Computed values

r²SCAN gives Li5SbO5 [C2/c] a calculated density of 3.43 g cm⁻³ and a crystal binding energy relative to isolated atoms of 4.21 eV atom⁻¹.